Task: estimate the r2SCAN meta-GGA result for Al3CuAs2Se2 (P-4m2, #115).
Answer: static dielectric constant κ 9.6

Q: What does DFT (PBEsol) give for Mg4SeTe3 (I-42m)?
A: The static dielectric constant κ is 7.8.

Q: What does DFT (PBEsol) give for TiMgF6 (Fm-3m, #225)?
A: The static dielectric constant κ is 6.1.

Q: What does r2SCAN meta-GGA give for TaCsOBr3Cl (P1, #1)?
A: The static dielectric constant κ is 6.9.

Task: estimate the DFT (PBEsol) result for Al2InN3 (I-4m2, #119).
Answer: static dielectric constant κ 10.1

Q: What does r2SCAN meta-GGA give for ScSr2O3H (I4mm, #107)?
A: The static dielectric constant κ is 30.0.

Task: estimate the DFT (PBEsol) result for BiCa2NaO (P4/mmm, #123) (remark: doubtful).
Answer: static dielectric constant κ 26.8

Q: What does r2SCAN+D3(BJ) give for ZrMg2O4 (Imma, #74)?
A: The static dielectric constant κ is 12.7.

Q: What does DFT (PBEsol) give for AlGaSTeSe (P1, #1)?
A: The static dielectric constant κ is 10.8.

Task: estimate the r2SCAN+D3(BJ) result for GaNaO2 (I-42d, #122).
Answer: static dielectric constant κ 7.1

Q: What does r2SCAN+D3(BJ)-ATM give for NbLuO4 (P4/nbm, #125)?
A: The static dielectric constant κ is 22.0.
Experiment gives NbLuO4 (C2/c) a static permittivity of 17.4 (ceramic, microwave frequency (GHz)).

Task: estimate the DFT (PBEsol) result for TiSrP2O8 (P-3, #147).
Answer: static dielectric constant κ 27.0

Task: estimate the r2SCAN meta-GGA result for Ac4N2O3 (C2/m, #12).
Answer: static dielectric constant κ 28.2

Q: What does DFT-LDA give for Zn3Se2Te (Imm2, #44) (remark: doubtful)?
A: The static dielectric constant κ is 10.7.

Q: What does DFT (PBEsol) give for KAsF6 (R-3)?
A: The static dielectric constant κ is 7.2.

Q: What does r2SCAN+D4 give for Ba2SeH2 (P-3m1, #164) (at p = 2 GPa)?
A: The static dielectric constant κ is 9.3.

Task: estimate the DFT (PBEsol) result for AlLuSi2O7 (C2, #5).
Answer: static dielectric constant κ 10.5

Q: What does r2SCAN meta-GGA give for tetragonal WBaO4 (+3% (001) biaxial strain)?
A: The static dielectric constant κ is 9.2.
Experiment gives unstrained WBaO4 (I41/a) a static permittivity of 8.2 (ceramic, microwave).

Q: What does DFT (PBEsol) give for CdBeSeTe (Pmm2, #25) (uniaxial ε_[001] = +1.5%, ε⊥ = 0) (remark: doubtful)?
A: The static dielectric constant κ is 11.0.

Q: What does DFT (PBEsol) give for Ba2TlCsBr6 (R3, #146)?
A: The static dielectric constant κ is 7.5.

Task: estimate the r2SCAN meta-GGA result for Ga2O3 (Pnma).
Answer: static dielectric constant κ 8.1
In experiments on Ga2O3 (β, monoclinic, C2/m), the static permittivity is 10.

Task: estimate the DFT (PBEsol) result for ordered In0.5Ga0.5Se (Pmn2_1, #31) (remark: doubtful).
Answer: static dielectric constant κ 22.7

Q: What does r2SCAN meta-GGA give for ZrCaGeO5 (C2/c, #15) (+1.6% biaxial strain in (001), no Poisson relaxation)?
A: The static dielectric constant κ is 22.7.

Task: estimate the DFT (PBEsol) result for scheelite-type HfSiO4.
Answer: static dielectric constant κ 14.9
In experiments on HfSiO4 (amorphous), the static permittivity is 11.

Task: estimate the DFT (PBEsol) result for AgBGeO4 (I-4).
Answer: static dielectric constant κ 7.9

Task: estimate the r2SCAN meta-GGA result for BeO (F-43m).
Answer: static dielectric constant κ 6.9
In the lab, BeO (P63mc) shows a static permittivity of 6.7 (ceramic).

Q: What does DFT (PBEsol) give for Cu2YGaS4 (I-4)?
A: The static dielectric constant κ is 11.2.

Q: What does r2SCAN meta-GGA give for SnIn2ZnO6 (R3, #146) (uniaxial strain ∥ [0001]: +2.4%)?
A: The static dielectric constant κ is 13.9.

Q: What does DFT (PBEsol) give for RbHO (Cmc2_1, #36)?
A: The static dielectric constant κ is 9.4.

Task: estimate the DFT (PBEsol) result for Mg4RbSb3 (P4/mmm, #123) (remark: doubtful).
Answer: static dielectric constant κ 16.0

Q: What does r2SCAN meta-GGA give for Zn2BeSe3 (Imm2, #44)?
A: The static dielectric constant κ is 8.9.

Task: estimate the DFT (PBEsol) result for RhNaTe2 (R-3m, #166) (remark: doubtful).
Answer: static dielectric constant κ 25.8